Calculated properties

Compound	Space group	Case	Functional	Remark	Result
amorphous SiO₂ containing one OH for every six silicon atoms (simulated as Si₃₆O₇₅H₆)	-	reaction Si-OH + CH3OH → Si-OCH3 + H2O of one molecule with one Si-OH bond, at one 1.61 Å bond picked for a low transition state, with the attacked Si bonded to 4 O, and the leaving O to 1 H and 1 Si at an angle of 121° to the bond, in the product	r²SCAN+rVV10	the glass is a bond-switching model	partial charge of the attacked silicon from Bader analysis 3.25 e; net atomic charge of the molecule's O from Bader analysis -1.42 e
excess La atom in non-crystalline In₂O₃	-	εF = Eg/2, referenced to the VBM	r²SCAN+rVV10 on r²SCAN geometries	not checked against measurements; a learned potential made the glass	equilibrium charge state 3 e
indium zinc oxide (amorphous, 1 In per 3 Zn)	-	In atom (bonded to 5 O; 3.41 Å from the defect) at two interstitial H from a split H2 (charge 0; as one H on metal and a hydroxyl; the metals nearest to either H are Zn at 1.6 Å, Zn at 1.7 Å, Zn at 2.5 Å, Zn at 2.5 Å and In at 2.7 Å)	LAK on r²SCAN geometries	such values missed their lab check, which had only other elements; a learned potential made the glass; includes a lasting rearrangement of the glass	¹¹⁵In quadrupolar coupling constant C_Q 223 MHz
interstitial H in the near-interface region of the SiO₂/GaN(11̄00) system	-	0.1 Å from interface 1 in a-SiO₂, bonded to 1 O for q = +1 and to 1 Si for q = -1	HSE06	one site in one model; the H stays a proton, with its electrons on the stack's own atoms; this method missed its lab check	A_iso(29Si) of the atom with the highest spin population, q = 0 -882.4 MHz
[TiO(C₂H₆O₂)(H₂O)₃]2+ in water	-	distorted octahedral, singlet, ligand bound by 2 alcohol OH, protonated at coordinated alcohol O ×2; ligand, in any protonation state: ethylene glycol	ωB97M-V/SMD//B3LYP-D4 with no outer waters	-	HOMO eigenvalue -11.397 eV; LUMO energy (may be a diffuse state) -0.139 eV; solvation energy ΔE_solv in implicit solvent -929.2 kJ/mol; dipole moment relative to the centre of mass 8.93 D
SiO₂ on InGaZnO₄ (both amorphous)	-	In atom (bonded to 5 O at 1.96 to 2.47 Å; 5.2 Å from the defect's centre; 0.3 Å into the amorphous SiO2 from the interface) at an O vacancy with added N (charge +5; 0.9 Å into the amorphous InGaZnO4 from the interface) in a stack	PBEsol ΔSCF on HSE06 geometries	atoms' shifts narrowly missed their lab check; one small model of the interface; includes a wider rearrangement of the stack; an unsure alignment; atoms move off their sites	In 3d CLS vs. the same atom with the defect absent 1.18 eV; initial-state component of the In 3d CLS vs. the same atom in the defect-free cell 1.26 eV; final-state component of the In 3d CLS vs. the same atom in the defect-free cell -0.08 eV
amorphous phase of In-Ga-Zn-O with 2:1:3 cation stoichiometry	-	O atom (bonded to 1 In, 1 Ga and 1 Zn; 3.04 Å from the defect) at an O vacancy holding two H (charge +2; as one H on metal and a hydroxyl; the missing O was bonded to 1 Ga and 3 Zn; nearest metals Zn at 1.9 Å, Zn at 2.0 Å, Zn at 2.3 Å, Ga at 3.1 Å and Zn at 3.4 Å)	LAK on r²SCAN geometries	such values missed their lab check; a learned potential made the glass	¹⁷O quadrupole coupling C_Q (eQV_zz/h) 5.19 MHz
β-ZrF₄(100) with one added ZrF₄ unit	-	reaction Zr* + 4 F* + 4 SiBr4(g) → ZrBr4(g) + 4 SiFBr3(g) at the added Zr atom (originally bonded to 6 F), 1.54 nm² surface cell	rev-vdW-DF2//r²SCAN+rVV10	r2SCAN+rVV10 missed its lab check on which materials etch	overall reaction energy, normalized per atom removed 0.26 eV
TiRu	Pm3̄m	O at a vacancy trap on the Ru sublattice	PBEsol on rescaled r²SCAN geometries	not checked against measurements	log10 of the vacancy concentration per host atom required to trap 50% of the O at 100 °C -34.7; log10 of the vacancy concentration per host atom required to trap 50% of the O at 400 °C -19.4; log10 of the vacancy concentration per host atom required to trap 50% of the O at 800 °C -12.3
ZrHfO₄	Pc	complex formed by an aluminum dopant on a zirconium site and an aluminum dopant on a zirconium site (Al_Zr–Al_Zr), polar orthorhombic phase, Hf and Zr in alternate (001) planes, charge -1, spin 1/2, about C1 symmetry, nucleus: Zr with 7 O at 2.04 to 2.32 Å, 3.55 Å from the atom with the most spin	r²SCAN on HSE06 geometries	this charge is never the stable one	quadrupolar coupling constant of ⁹¹Zr -20.4 MHz; N↑ − N↓ in the atom's Voronoi cell 0.001 electrons
amorphous Ga-Zn oxide (Ga:Zn = 1:5)	-	O atom (bonded to 1 Ga and 3 Zn; 2.81 Å from the defect) at an O vacancy with one H 2.4 Å away (charge -1; as H on metal; the missing O was bonded to 4 Zn; the metals nearest to the vacant site are Zn at 1.6 Å, Zn at 1.6 Å, Zn at 1.8 Å, Zn at 2.3 Å and Zn at 3.2 Å)	r2SCAN	such values missed their lab check; a learned potential made the glass; the structure isn't a minimum in HSE06; it may ionize in a larger cell; metals trap two of the electrons, and in HSE06 such forms are almost never as stable as charge +1; the sign means little, as η is near 1	¹⁷O quadrupole coupling C_Q (eQV_zz/h) -3.18 MHz; quadrupolar asymmetry 0.96
Al substituting for Si at the coincidence interface of tetragonal MoSi₂(110) with Si-terminated 3C-SiC(111)	-	optimal segregation site, A = 0.71 nm² per solute, coincidence lattice of 4:9 surface meshes, azimuthal rotation 0.1°, SiC strained by -2% and -2.3%	r2SCAN	an idealized interface, with no sites tried inside the SiC	shortest Al-Si distance from the solute 2.56 angstrom; shortest Al-Mo distance from the solute 2.65 angstrom; shortest Al-C distance from the solute 2.86 angstrom; net Bader charge of the Al solute 1.94 e; aluminum solute atomic volume from Voronoi analysis 14.2 Å³
diamond:As (Fd-3m host, 3.12% As occupancy of the C sites, 5.5×10²¹ dopants per cm³)	-	regularly spaced neutral dopants, constrained to the pristine r2SCAN cell, no SO coupling	TASK on r²SCAN geometries	the same calculation in HSE06 missed its lab check	calculated shift in bandgap energy from the undoped to the doped crystal (host-like band edges) -0.349 eV
GaN	-	complex formed by a sulfur dopant on a nitrogen site and a cadmium dopant on a gallium site (S_N–Cd_Ga), ground-state structure at each charge state q	HSE06	not checked against measurements	hydrostatic strain-induced shift in formation energy for charge state q = 0 at ΔV/V = -1.5% 376 meV; hydrostatic strain-induced shift in formation energy for charge state q = 0 at ΔV/V = +1.5% -366 meV; change in defect formation energy at -2% biaxial strain in the (001) plane for charge state 0 725 meV; change in defect formation energy at +2% biaxial strain in the (001) plane for charge state 0 -721 meV; strain-induced shift in formation energy for the lowest-energy defect orientation, uniaxial stress along [100], -1% strain, q = 0 110 meV; strain-induced shift in formation energy for the lowest-energy defect orientation, uniaxial stress along [100], +1% strain, q = 0 -147 meV
zinc-blende ZnSe	F-43m	Cd on Zn's site, with the pure elements as reservoirs	HSE06	not checked against measurements	defect formation energy E^f for a mid-gap Fermi level 0.44 eV; defect charge state q (EF at midgap) 0.00 e; formation energy at the VBM for charge state 0 0.44 eV
Au(111) (clean surface)	-	ordered monolayer of the alcohol C10H5F17O (R-OH → RO* + ½ H2, R = 1H,1H,2H,2H-perfluorodecyl), molecular coverage 2.75 nm⁻², 1 per periodic cell	optB88-vdW on rev-vdW-DF2 geometries	this kind of calculation missed its lab check; such changes were mostly too negative; noisy by about 0.05 eV; without the herringbone reconstruction	change in work function after coating (Δφ) 0.61 eV
monoclinic HfO2	P21/c	P on O's site, on the 4e site with 3 Hf + 1 O neighbours at a mean 2.19 Å, in the growth that favours it most, with chemical potentials relative to the elements of -0.16 eV for P and -4.35 eV for O	r²SCAN with HSE06 band edges	an unsure finite-size correction; not checked against measurements	formation energy at the VBM for charge state +7 -12.87 eV; formation energy at the VBM for charge state +6 -10.13 eV
gas-phase abstraction Sc(Me-amd)3 + CH3 → Sc(CH3NC(CH2)NCH3)(Me-amd)2 + CH4	-	Me-amd: N,N'-dimethylacetamidinate	ωB97M-V//ωB97X-D3(BJ)	this method missed its lab check on activation energies	Δ‡H at 298 K (doublet PES, referenced to separated reactants) 36.9 kJ/mol
In_Si–H near the SiO₂-on-Si(001) interface, model 3	-	z = 3.4 Å into Si, with z = 0 at interface 1	HISS	one site in one model; shallow levels aren't counted	q for all EF within the Si band gap 0.00 e
gaseous CoCp(CO)(NMe3)	-	name: carbonyl(cyclopentadienyl)(trimethylamine)cobalt	ωB97X-D3(BJ)	a ground state's spin is unsure	net atomic charge of cobalt in the Hirshfeld scheme 0.09 e; Hirshfeld charge on the Cp ligand -0.22 e; Hirshfeld (stockholder) charge of bound CO -0.07 e; Hirshfeld group charge on the Me3N ligand 0.21 e; Hirshfeld Nα − Nβ for the Co atom 1.85; Hirshfeld spin population of the cyclopentadienyl (Cp) group 0.16
AlSc	Pm3̄m	isolated [100] nanowire with a diameter of 0.6 nm, made, modeled as a periodic Al₃Sc₂ cell of 5 atoms	PBEsol on rescaled r²SCAN geometries	functionals differ widely on its moments	N(EF) 1.12 states/(eV atom)
Be-doped 3C-SiC (F-43m, 7.6×10²⁰ cm⁻³, 1.56% of Si sites substituted)	-	periodic doping, neutral charge state, lattice vectors held at pristine r2SCAN values, 3m symmetry at the dopant, SOC off	r2SCAN	not checked against measurements; another form is close in energy, and other methods may prefer it	spectral weight retained by the unfolded band at EF 74 %; projection of the band onto Be atoms at the Fermi surface 4.0 %; contribution of the replaced host atom to the band at the Fermi surface before doping 0.4 %
reaction between N,N′-dimethylacetamidinate (Me-amd*) and O* forming CH₃NC(CH₃)NCH₂* and OH* on Cu(111)	-	Me-amd: N,N'-dimethylacetamidinate	r²SCAN+rVV10//rev-vdW-DF2	not checked against measurements	reaction energy at infinite separation of the adsorbed species -0.04 eV
otherwise H-terminated Ge(110)	-	reaction Br* + H* → HBr(g) (recombinative desorption) at two top atoms that face each other across a trough (Ge-Br and Ge-H), 1.36 nm² surface cell	r²SCAN+rVV10	-	zero-point vibrational contribution to the energy of reaction to the separated products -0.07 eV
the reaction 2 Ni(s) + O2(g) → 2 NiO(s)	-	-	optB88-vdW//rev-vdW-DF2	not checked against measurements	E_elec(products) − E_elec(reactants) -3.40 eV; Gibbs reaction energy at 200 °C, all gases at 1 bar each -2.54 eV; Gibbs reaction energy at 300 °C, all gases at 1 bar each -2.37 eV; Gibbs reaction energy at 400 °C, all gases at 1 bar each -2.20 eV
SnO₂(110) (rutile, fluorinated, F coverage 9.3 nm⁻²)	-	ligand transfer F* + TiCl4 → Cl* + TiFCl3, which hands Cl to a top Sn atom (originally bonded to 5 O and 1 F), 1.29 nm² surface cell	RPBE//r²SCAN+rVV10	not checked against measurements; its electronic state is in doubt; sensitive to the slab's thickness	ΔE_min of the bound states found relative to the separated reactants 0.23 eV; ΔE_rxn from the most strongly bound state found to the separated products -0.56 eV
near-interface Ga dangling bond backed by three N, Si₃N₄ on the polar faces of GaN	-	0.6 Å into the GaN from interface 1, the Ga face, (0001), of GaN against Si3N4, total charge 0, reaction: Ga• + HF → Ga-F + H	r2SCAN	one path at one site in one model; an end point may not be fully relaxed; not checked against measurements	reaction energy referenced to isolated reactants, with the products fully separated 0.21 eV
H₂O on chd-precovered Ru(0001) (1.9 chd/nm²)	-	1.59 nm² cell, chd: 1,3-cyclohexadiene	rev-vdW-DF2	-	net charge of the adsorbed species by Bader analysis -0.03 e; ΔΦ (after minus before adsorption) -0.05 eV; maximum harmonic vibrational wavenumber of the adsorbate 3459 1/cm
abstraction transition state of Ga(C₂H₅)₃(g) + O(g) → Ga(CH₃CH)(C₂H₅)₂(g) + OH(g)	-	along the triplet reaction path	ωB97X-D3(BJ)	-	summed atomic spin populations Σρ_spin of the reactant 1 fragment 1.38
Rh_6 cluster on α-cristobalite SiO₂(101) (4.9 NH₂/nm²)	-	lowest-energy 3D or upright configuration	r²SCAN+rVV10	may include a change of the surface itself; the surface is metastable, as it has a lower form	minimum intra-cluster Rh-Rh bond length 2.43 angstrom; shortest interatomic distance to N in the surface 2.23 angstrom; cluster charge by Bader (QTAIM) partitioning -0.16 e; Hirshfeld net spin population N↑ − N↓ of the cluster 7.8 μ_B; energy to detach the cluster from the support with its shape held frozen (positive if bound) 3.23 eV
W2C	P-31m	Sc migration by the vacancy mechanism, on W's site, paired with a vacancy of W	PBEsol on r²SCAN geometries	not checked against measurements; activation energies built on it missed their lab check	migration barrier within the (001) plane 3.27 eV; upper limit on the migration energy for diffusion in all three dimensions 3.43 eV; energy of the highest solute–vacancy exchange transition state above the lowest-energy solute–vacancy pair 2.40 eV
Zn_In point defect close to the interface of amorphous HfO₂ on amorphous In₂O₃	-	depth in a-In₂O₃ = 3.1 Å, relative to interface 1	TASK	one site in one model; the glass itself may hold the carrier; includes a wider rearrangement of the stack; involves a charge at which the stack's own anions bond to each other; the same calculation in HSE06 missed its lab check	Et − Ev (+2/+1), a-In₂O₃ 0.08 eV; Et − Ev (+1/-1), a-In₂O₃ 0.84 eV